[r²SCAN with spin–orbit coupling + Boltzmann transport with a constant mean free path] Hf2Ni2Sn (P4/mbm), after r2SCAN structural relaxation (remark: the same calculation in r2SCAN missed its lab check; so anisotropic that a polycrystal's value can lie far from the mean): ordinary low-field Hall coefficient RH for B ∥ a at 295 K (negative for electrons) = 0.186 ×10⁻¹⁰ m³/C, ordinary part of the weak-field Hall coefficient at 295 K for H//c (RH < 0 if electron-like) = 10.6 ×10⁻¹⁰ m³/C, ordinary Hall coefficient R0 in the weak-field limit at 295 K, averaged over directions (negative for electron-like carriers) = 3.67 ×10⁻¹⁰ m³/C
[DD-PBE0 on HSE06 geometries] quartz (silicon dioxide) (P3221), C_Si-C_O pair, charge +1, spin 1/2, about C1 symmetry, nucleus: O with 1 C at 1.28 Å and 1 Si at 1.71 Å, 2.41 Å from the atom with the most spin: ¹⁷O Fermi contact term = -9.16 MHz, electron–nuclear dipolar coupling constant T for ¹⁷O (A∥ = A_iso + 2T) = -8.97 MHz, quadrupolar coupling constant χ of oxygen-17 = -8.51 MHz, site spin magnetisation (Voronoi-cell integration) = 0.044 electrons
[harmonic transition-state theory on RPBE//rev-vdW-DF2] reaction Al(N(CH3)2)2(acac)* → Al(N(CH3)2)(acac)* + N(CH3)2* on Al-terminated θ-CuAl2(001), acac: acetylacetonate: 200 °C forward rate constant, log10(k/s⁻¹) = 7.0, 300 °C forward rate constant, log10(k/s⁻¹) = 8.1, 400 °C forward rate constant, log10(k/s⁻¹) = 9.0, log10 of the reverse rate constant in s⁻¹ at 300 °C, per site at unit coverages = 6.9, reactive sticking coefficient at 300 °C (log10) = -7.8
[transition-state theory on optB88-vdW//r²SCAN+rVV10] clean ruthenium (0001) surface, reaction Hf(OtBu)4 → Hf(OtBu)3* + OtBu* (Hf(OtBu)4 = tetrakis(tert-butoxo)hafnium) at a full inhibitor layer of trimethoxy(propyl)silane (bound by Si(nPr)(OMe)3 → SiC6H15O3* + ½ H2; 1.9 per nm²), 1.57 nm² supercell, gas pressure 10 Pa (remark: not checked against measurements; from a constrained structure, not a true saddle; the inhibitors move aside, over an unknown barrier; with estimated vibrations): common logarithm of the forward reaction rate coefficient (per second, from the adsorbed state) at 250 °C = -27.3
[r²SCAN] amorphous In-Zn-O with In:Zn = 1:3, Zn atom (neighbours O at 1.91 and 1.94 Å; H at 1.67 and 1.70 Å; nearest metal Zn at 2.79 Å; 1.67 Å from the defect) at an O vacancy holding two H (charge +1; as two H on metals; the missing O was bonded to 4 Zn; nearest metals Zn at 1.7 Å, Zn at 2.0 Å, Zn at 2.5 Å, Zn at 3.2 Å and Zn at 3.5 Å) (remark: a learned potential made the glass; the structure isn't a minimum in HSE06; the isotropic part lacks core polarization; this form is never the stable one in HSE06): ⁶⁷Zn isotropic hyperfine parameter A_iso = -5.9 MHz, ⁶⁷Zn hyperfine tensor eigenvalue closest to zero = 10.7 MHz, principal value of A(⁶⁷Zn) with the second-largest magnitude = -13.0 MHz, ⁶⁷Zn hyperfine tensor eigenvalue of greatest magnitude = -15.5 MHz
[unimolecular rate theory on CCSD(T)//PBE0-D3(BJ)] gaseous Al(C2H5)2Br, 10 Pa in 100 Pa of N2 (remark: the same calculation in ωB97M-V missed its lab check on main-group rates): log10(total rate constant/s⁻¹) for single-step unimolecular thermal decomposition at 100 °C = -7.4, log10(total rate constant/s⁻¹) for single-step unimolecular thermal decomposition at 200 °C = -3.1, log10(total rate constant/s⁻¹) for single-step unimolecular thermal decomposition at 300 °C = -0.2, log10(total rate constant/s⁻¹) for single-step unimolecular thermal decomposition at 400 °C = 1.8, temperature at which the total single-step unimolecular decomposition rate constant reaches 0.01 s⁻¹ = 235 °C
[HSE06 on r²SCAN+rVV10 geometries] wurtzite Al0.83Sc0.17N with La on 2.08% of the cation sites, stress-free, one quasi-random Al39Sc8LaN48 cell, uniform polarization reversal through the layered hexagonal structure (remark: not checked against measurements): polarisation switching barrier = 168.0 meV per formula unit
[r²SCAN ΔSCF on r²SCAN+rVV10 geometries] bare monoclinic HfO2(-111), F atom (in F5W; bonded to W; F-W 1.84 Å) of reacted WF6 (split into F5W (on Hf and O) and F (on Hf)), coverage 0.76 per nm² (remark: its lab check passed, but had no case like this; other products may be lower): BE(F 1s) relative to E_vac of the surface prior to adsorption (single-line experimental calibration) = 690.04 eV
[r²SCAN-D4//PBE0-D3(BJ)] gas-phase reaction AsH2(OtBu) → AsH2 + OtBu (remark: not checked against measurements): BDE_298 = 252.6 kJ mol⁻¹
[transition-state theory on rev-vdW-DF2//r²SCAN+rVV10 (no better than guessing on published processes)] bare Ru(0001) versus amorphous Si2N2O with 1.7 NH2, 3.4 OH and 3.4 NH per nm², initial uptake of tricarbonyl(trimethylenemethane)ruthenium after the inhibitor (dimethylamino)trimethylsilane (100 Pa; a full layer wherever it stays), 10 Pa precursor partial pressure (remark: this method missed its lab check on sticking probabilities; first steps on ideal surfaces, not a film's selectivity; one patch of a glass that a learned potential made; the slab has a lower form; this approach missed its lab check on selectivity; uptake on Ru(0001) is rough; uptake on Si2N2O is rough): log10 of the uptake rate ratio of Ru(0001) to Si2N2O at 150 °C = 15.3, log10 of the uptake rate ratio of Ru(0001) to Si2N2O at 250 °C = 12.1, log10 of the uptake rate ratio of Ru(0001) to Si2N2O at 350 °C = 9.9
[harmonic transition-state theory on optB88-vdW//rev-vdW-DF2] Mo(C6H6)(NH3)_ads → Mo(C6H6)_ads + NH3_ads on Mo2N(001) (β phase, Mo/N surface termination) (remark: the same calculation in rev-vdW-DF2 missed its lab check on barriers; the program warned about an electronic state): log10 of the reverse rate constant in s⁻¹ at 300 °C, per site at unit coverages = 4.7
[RPBE//rev-vdW-DF2] OH(ads) on CoSi2(111) with Si termination (remark: the same calculation in rev-vdW-DF2 missed its lab check): E_form using H2O gas and H2 gas as references = -0.38 eV
[transition-state theory on ωB97M-V//r²SCAN+rVV10] amorphous Ta2O5 with 4.7×10¹⁴ OH/cm², bis(tert-butylimido)bis(dimethylamido)molybdenum adsorbed, 1.27 nm² supercell, gas pressure 10 Pa (remark: not checked against measurements; a lower, reacted state exists; crowded by its periodic images; one patch of a glass that a learned potential made; the slab has a lower form): log10(θ) at adsorption-desorption equilibrium for the intact molecule, 250 °C, reactions ignored = -0.1
[rev-vdW-DF2] Rh(cyclo[CH2CH2CHCHCH2CHCHCH])(EtCp) adsorbed on Rh(111) (remark: this method missed its lab check): formation energy (reference species: Rh(s), CH4(g), H2(g)) = 12.19 eV
[r²SCAN+rVV10 on rescaled r²SCAN geometries] TiSi2 (titanium disilicide) (Cmcm), O_i center, H2O and H2 partial pressures of 1 bar each, compound formation neglected (remark: not checked against measurements): log10 of the oxygen solubility (atoms per host atom) at 100 °C = -23.4, log10 of the oxygen solubility (atoms per host atom) at 400 °C = -14.0, log10 of the oxygen solubility (atoms per host atom) at 800 °C = -9.5
[scalar-relativistic r²SCAN] neutral Br atom interacting with a neutral Ta atom in vacuum, energies in the center-of-mass system, collision at zero impact parameter, lowest state found (remark: not checked against measurements; lacks spin-orbit coupling, which matters here): turning-point distance for a collision energy of 1 eV = 1.843 Å, turning-point distance for a collision energy of 3 eV = 1.775 Å, turning-point distance for a collision energy of 10 eV = 1.631 Å, turning-point distance for a collision energy of 30 eV = 1.429 Å, turning-point distance for a collision energy of 100 eV = 1.163 Å
[B2GP-PLYP-D3(BJ)//ωB97X-D3(BJ)] gas-phase ion-pair formation e⁻ + GeH(OMe)3 → Ge(OMe)3⁺ + H⁻ + e⁻ (remark: not checked against measurements): thermochemical threshold at 0 K = 9.89 eV
[DD-RSH-CAM] A-lanthana, Er_La center (remark: this charge state isn't settled): Er–O nearest-neighbour bond length for charge -2 = 2.19 Å, displacement of Er from the lattice site in charge state -2 = 0.12 Å
[r²SCAN+rVV10] amorphous-phase Al2O3, one N2 molecule, solute at rest in its lowest-energy site in one amorphous cell, centred 1.64 Å from the nearest atom of the solute-free host, minimum solute–host separation r(N–Al) = 2.45 Å (remark: a learned potential made the glass; bonds of the glass change; for the intact gas, which may also react with the glass): net AIM charge on the molecule = -0.12 e, bond distance within the molecule = 1.113 Å, maximum atomic displacement of the glass = 1.46 Å, distortion energy of the glass matrix = 0.36 eV, residual strain energy after gas removal = 0.27 eV
[a collision-limit estimate on ωB97M-V//PBE0-D3(BJ)] gas-phase reaction InEt2 → InEt + Et (remark: not checked against measurements): upper bound on log10(k∞/s⁻¹) at 200 °C = 8.3, upper bound on log10(k∞/s⁻¹) at 300 °C = 10.1, upper bound on log10(k∞/s⁻¹) at 400 °C = 11.4
[r²SCAN on HSE06 geometries] α-gallium(III) nitride, Ga_N center, charge 0, spin 1, about C3v symmetry, nucleus: Ga with 4 N at 1.95 to 1.96 Å, 3.73 Å from the atom with the most spin, mean of 3 alike: nuclear quadrupole coupling constant (NQCC) of gallium-69 = 3.57 MHz, site spin magnetisation (Voronoi-cell integration) = -0.001 electrons
[r²SCAN+rVV10//rev-vdW-DF2] the reaction cyclo[CH2CH2CH2CH2CH2CH2CHCH]* → cyclo[CH2CH2CH2CHCH2CH2CHCH]* + H* on Al/Ir-terminated IrAl(110) (remark: the same calculation in rev-vdW-DF2 missed its lab check): barrier height from the adsorbed reactant to the transition state = 1.18 eV, transition-state energy referenced to the vapour-phase reactant = -0.67 eV
[CCSD(T)//ωB97X-D3(BJ)] the gas-phase ion-pair formation e⁻ + MnF2 → MnF⁺ + F⁻ + e⁻ (remark: not checked against measurements): thermochemical threshold at 0 K = 10.30 eV
[HSE] SrHg3 (P63/mmc), after r2SCAN structural relaxation: Sharvin conductance per unit area through the (0001) plane = 0.572 ×10¹⁵ S/m², Sharvin conductance per unit area through the (10-10) plane = 0.481 ×10¹⁵ S/m², Sharvin conductance per unit area through the (11-20) plane = 0.495 ×10¹⁵ S/m², Sharvin conductance per unit area through the (10-11) plane = 0.545 ×10¹⁵ S/m²
[HSE06 on r²SCAN geometries] amorphous mixed oxide of indium, gallium and zinc in the atomic proportions 1:1:4, H atom (of a hydroxyl; nearest O at 0.968 and 2.62 Å; its O has Zn at 2.06 Å (which has 3 O), In at 2.27 Å (6 O), In at 2.34 Å (6 O)) at interstitial H (charge -1; as a hydroxyl; nearest metals Zn at 2.3 Å, In at 2.6 Å, Ga at 2.7 Å, In at 2.8 Å and Ga at 2.8 Å) (remark: such values missed their lab check, which had only other elements; a learned potential made the glass; it may ionize in a larger cell; metals trap two of the electrons, and in HSE06 such forms are almost never as stable as charge +1): ²H C_Q = 0.297 MHz, asymmetry parameter η of the electric field gradient tensor = 0.02
[r²SCAN molecular dynamics] clean (111) surface of platinum, one impact of a neutral 6.8 eV Xe atom, impact at 30° to the surface normal on a slab at 0 K, incoming line at perpendicular distances of 1.73 and 1.21 Å from two uppermost Pt atoms, depth positive below the highest host atom and negative above (remark: one trajectory, not a mean): ΔPE at 1.3 fs = -0.06 eV, ΔPE at 24 fs = -0.11 eV, ΔPE at 44.4 fs = -0.09 eV, ΔPE at 65 fs = 0.25 eV, ΔPE at 86.6 fs = 1.48 eV, ΔPE at 113.4 fs = 3.89 eV
[transition-state theory on r²SCAN+rVV10 (no better than guessing on published processes)] Ru(0001) (bare) versus SiOCH, represented by methylated amorphous SiO2 with 2.8 Si–CH3 and 1.4 OH per nm², initial uptake of RuO4 after the inhibitor acetylacetone (enol) (100 Pa; a full layer wherever it stays), 10 Pa precursor partial pressure (remark: this method missed its lab check on sticking probabilities; first steps on ideal surfaces, not a film's selectivity; one patch of a glass that a learned potential made; the slab may have a lower form; this approach missed its lab check on selectivity; uptake on Ru(0001) may be too high; uptake on SiOCH may be too low): log10 of the uptake rate ratio of Ru(0001) to SiOCH at 150 °C = 13.2, log10 of the uptake rate ratio of Ru(0001) to SiOCH at 250 °C = 11.5, log10 of the uptake rate ratio of Ru(0001) to SiOCH at 350 °C = 10.2
[r²SCAN molecular dynamics] initially clean asymmetric-dimer Si(100)-p(2×2) with HF added to a coverage of 3.4 × 10¹⁴ cm⁻², recoil ejection of SiF from the surface, 8.667 eV center-of-mass recoil of SiF along the outward normal, with its Si atom 1.51 Å below the highest atom and 3 Si-Si bonds to the substrate, cell area 1.18 nm², T = 0 K, one trajectory: surface-normal KE of SiF at 100.3 fs = 1.07 eV, surface-normal KE of SiF at 127.3 fs = 0.73 eV, surface-normal KE of SiF at 158.8 fs = 0.55 eV
[HSE] pair of O-on-S defects facing each other across a suspended 2H-MoS2 monolayer (remark: not checked against measurements): binding energy of the complex for neutral defects (positive if bound) = 0.16 eV
[rev-vdW-DF2] the reaction SiH2Br* → SiHBr* + H* on Si-terminated NbSi2(10-12) (remark: further bonds break past the saddle): transition-state Si–H bond length for the bond being broken = 1.99 Å, imaginary frequency of the transition state (magnitude, rigid slab) = 425 cm⁻¹, net charge on the adsorbate at the saddle point (Bader partitioning) = -0.69 e, zero-point energy contribution to the forward activation barrier = -0.06 eV
[r²SCAN] F on O's site in amorphous In-Ga oxide (In:Ga = 2:1), charge +1, as a fluoride ion, with F bonded to Ga at 1.97 Å, In at 2.20 Å, In at 2.29 Å (remark: a learned potential made the glass): ω_max of the defect (harmonic, host fixed) = 399 cm⁻¹, Bader charge of that F = -0.79 e
[ωB97X-D3(BJ)] gaseous tBuI⁺, doublet, cation of: tert-butyl iodide: Hirshfeld spin density on the carbon bearing no hydrogen atoms = 0.00, Hirshfeld spin on I = 0.96